the reaction SiN* → N* + Si* on Mo(110) by RPBE//rev-vdW-DF2 => forward activation barrier from the adsorbed reactant 0.27 eV
substrate-free HfO2 film with a thickness of 5 cation layers, cut parallel to the (111) plane of the polar Pca21 crystal, in-plane variable-cell relaxation, area A taken as cut, bare surfaces, polar axis ∥ [001] by PBEsol on r2SCAN+rVV10 geometries (remark: not checked against measurements; includes the effect of the field from its faces' net charge) => slab energy in excess of the bulk crystal divided by the total area of both surfaces 1.390 J/m^2, relative energy ΔE referenced to monoclinic P21/c bulk 449.7 meV per cation
amorphous SiO2 with 4.1 OH per nm², Mo(CO)6 adsorbed on a full inhibitor layer of butylphosphonic acid (bound by BuPO3H2 + OH* → PC4H10O3* + H2O; 3.4 per nm²), less one molecule per cell,, 1.45 nm² cell by transition-state theory on HSE06-D3(BJ)//r2SCAN+rVV10 (remark: not checked against measurements; one patch of a glass that a learned potential made; the slab has a lower form; with estimated vibrations) => molecular desorption activation energy from the local Arrhenius slope at 250 °C 0.79 eV, log10 of the molecular desorption rate constant in s⁻¹ at 150 °C 7.0, log10 of the molecular desorption rate constant in s⁻¹ at 250 °C 8.8, log10 of the molecular desorption rate constant in s⁻¹ at 350 °C 10.0
silicon (Si), Zn_Si-F_i associate, charge 0, spin 1/2, about Cs symmetry, nucleus: Zn with 1 F at 2.07 Å and 3 Si at 2.32 to 2.51 Å, part of the defect, 2.51 Å from the atom with the most spin by r2SCAN on HSE06 geometries (remark: the isotropic part lacks core polarization) => a_iso(⁶⁷Zn) -22.8 MHz, axial hyperfine parameter b(⁶⁷Zn) (where A∥ = a + 2b) 10.7 MHz
single aluminum adatom on a suspended pristine graphene membrane by rev-vdW-DF2 on r2SCAN+rVV10 geometries (remark: not checked against measurements) => permeation barrier across the sheet, referenced to the landing site 8.41 eV
reduced-density amorphous InGaZnO4 (ρ = 4.75 g cm⁻³), Ga atom (bonded to 4 O; 2.47 Å from the defect) at interstitial H (charge -1; as a hydroxyl; nearest metals Ga at 2.5 Å, Zn at 2.5 Å, Ga at 2.9 Å, Zn at 2.9 Å and Zn at 3.2 Å) by r²SCAN (remark: such values missed their lab check; a learned potential made the glass; metals trap two of the electrons, and in HSE06 such forms are almost never as stable as charge +1; includes a lasting rearrangement of the glass) => C_Q(⁷¹Ga) 18.3 MHz, EFG asymmetry parameter η 0.41
adsorbate-free Ru (0001) facet, Pt atom (in C2H6Pt; bonded to 2 C, and to 3 Ru of the surface) of reacted Pt(MeCp)Me3 (split into C2H6Pt (on Ru), C6H7 (on Ru) and CH3 (on Ru)), θ = 0.99 nm⁻² by r2SCAN on r2SCAN+rVV10 geometries (remark: other products may be lower) => Bader atomic charge q(Pt) in the electronic ground state -0.07 e, QTAIM charge of Pt in the presence of the core hole, including the hole's charge -0.06 e, increase in the adsorbate's Bader electron population with the core hole (an overestimate of the charge transfer) 0.93
hydroxylated m-ZrO2(-111) at a bridging OH coverage of 4.5 nm⁻², C atom (bonded to 2 C and N) of intact adsorbed aniline, θ = 0.75 nm⁻² by r2SCAN+rVV10 (remark: a bond of the surface opens) => bond distance R(C–C) 1.40 Å, d(C–N) 1.42 Å, vertical position with respect to the top non-H surface atom prior to adsorption 1.3 Å
MgO [Fm-3m], interstitial Pd by HSE (remark: a lower state may be missing; this method missed its lab check) => minimum stable charge q_min 0.00 e
rhodium silicide (RhSi) [P213], Si_Rh by r²SCAN => relaxation volume in a 216-site supercell 4.4 Å3, separation between the defect atom and its nearest Si neighbour 2.58 Å, Bader net charge of the silicon atom forming the defect 0.43 e
the gas-phase dissociation OsOF4 → OsOF3 + F by ωB97M-V//ωB97X-D3(BJ) (remark: not checked against measurements) => bond strength (BDE, 0 K) 3.65 eV
bare (111) face of copper, reaction pyrrole → NC4H4* + H* (by N-H scission), simulation cell cross-section 0.88 nm² by rev-vdW-DF2//r2SCAN+rVV10 (remark: not checked against measurements) => E(adsorbed products) − E(separated reactants), with the surface annealed -0.31 eV
amorphous In-Ga-Zn oxide (In:Ga:Zn = 4:2:3), O atom (bonded to 1 In, 1 Ga and 2 Zn; 2.82 Å from the defect) at an O vacancy holding two H (charge +2; as one H on metal and a hydroxyl; the missing O was bonded to 2 In and 2 Ga; nearest metals Ga at 1.8 Å, Ga at 2.2 Å, In at 2.4 Å, In at 2.5 Å and Zn at 3.5 Å) by HSE06 on r2SCAN geometries (remark: such values missed their lab check; a learned potential made the glass) => ¹⁷O quadrupole coupling constant (C_Q) -2.12 MHz
surface reaction SiHCH2CHCH2* → SiCH2CHCH2* + H* on the Si-terminated PtSi(011) surface (axes b < a < c) by rev-vdW-DF2 (remark: this method missed its lab check) => forward activation barrier from the adsorbed reactant 0.62 eV
gas-phase reaction BEt3 → BHEt2 + C2H4 by ωB97M-V (remark: this method missed its lab check) => single-step enthalpy barrier at 298 K 141.2 kJ/mol, Gibbs free energy of activation at 298 K and 1 bar (one step) 148 kJ/mol, Gibbs free energy of activation at 500 K and 1 bar (one step) 150 kJ/mol, Gibbs free energy of activation at 700 K and 1 bar (one step) 153 kJ/mol, single-step entropy of the transition state relative to the reactants at 298 K and 1 bar -22 J/(mol K)
ZnMe2 adsorbed on bare α-Al2O3(0001), coverage 0.73 × 10¹⁴ cm⁻², molecular state by r2SCAN+rVV10 (remark: at best metastable, as a reacted form is lower in r2SCAN+rVV10) => energy cost of deforming the surface to its adsorbed geometry 0.23 eV, adsorbate contribution to the deformation energy 0.10 eV, interaction energy of the deformed adsorbate and surface -1.13 eV, non-local van der Waals contribution to the adsorption energy -0.17 eV
interstitial C in a stack of amorphous SiO2 between Ru(0001) electrodes with 1.1 more O per nm², 1.0 Å from the terminating plane of the electrode at interface 1, density per area 10.5×10¹³ cm⁻² by r²SCAN (remark: one site in one model) => defect-to-electrode electron transfer (Bader charge analysis) -0.65, shortest bond distance from the C atom, to a neighboring Ru 1.91 Å, Bader charge of the C atom -0.68 e
a shorted capacitor of wurtzite Al0.67Sc0.33N (0001) between Mo(110) electrodes, 8 cation planes thick, ordered alloy with zigzag chains of the rarer cation, bcc Mo strained to fit the film, abrupt single-domain model, with 2/3 N added for each outermost cation at its top interface, polarized away from the top interface by RPBE on r2SCAN+rVV10 geometries (remark: not checked against measurements; an electrode reconstructed) => internal electric field along the film normal (positive along the polarization) -2.2 MV/cm
brookite (TiO2)_16 cell with 1 O missing and 2 Bi occupying Ti positions, lowest in energy of the arrangements tried, cell shape and volume relaxed, space group P1 by r2SCAN+rVV10 (remark: not checked against measurements; the brookite cell's phonons weren't tested) => shortest lattice parameter 5.202 Å, intermediate unit-cell dimension 5.500 Å, longest cell parameter 9.300 Å, unit-cell volume per formula unit (V/Z) 33.25 Å3, maximum ionic displacement relative to the ideal sites 0.41 Å
O-deficient, Be-doped monoclinic Hf0.5Zr0.5O2 (P21/c), 6.25% of cation sites holding Be and 3.12% of O sites empty for charge neutrality, cell and ions relaxed to zero stress, single Hf15Zr15Be2O62 SQS cell by r²SCAN (remark: not checked against measurements) => energy above the polar orthorhombic phase (Pca2_1) -50.6 meV per formula unit
the reactant complex of the gas-phase protolysis RhF6 + HI → RhF5I + HF, quartet by ωB97X-D3(BJ) => ΔS(298 K, 1 bar) relative to separated reactants -105.6 J/(mol K), fluorine–iodine interatomic distance (shorter additional reactant–reactant bond) 2.39 Å, MBO(F–I) for the shorter additional inter-reactant bond 0.33, F–I bond length for the longer additional bond between the two reactants 2.63 Å, Mayer bond order of the longer additional F-I bond between the two reactants 0.13, sum of Hirshfeld atomic charges Σq over the fragment from reactant 1 -0.53 e
wurtzite AlN in which Si replaces 8.33% of the cations and C replaces 8.33% of the anions, cell and ions relaxed to zero stress, one Al44Si4C4N44 SQS cell, single ferroelectric domain by r2SCAN+rVV10 (remark: not checked against measurements) => piezoelectric constant e33 1.54 C m⁻², piezoelectric constant e31 -0.59 C m⁻², piezoelectric constant e15 -0.29 C m⁻², effective thin-film piezoelectric coefficient e31,f -1.02 C m⁻²
beta-Si3N4 [P63/m], Al on Si's site next to C on N's site, charge +1, spin 1/2, on the N site with 3 Si at a mean 1.73 Å, about C1 symmetry, nucleus: Si with 4 N at 1.70 to 1.90 Å, 2.72 Å from the atom with the most spin by HSE (remark: the isotropic part lacks core polarization) => ²⁹Si HFC A_xx (principal value of smallest magnitude) -13.1 MHz, intermediate-magnitude principal value of the ²⁹Si hyperfine tensor -13.3 MHz, ²⁹Si A-tensor eigenvalue of greatest magnitude -19.0 MHz
CH3CHOH* → CH2CHOH* + H* on Ir(111) by rev-vdW-DF2 (remark: this method missed its lab check) => forward activation barrier from the adsorbed reactant 0.57 eV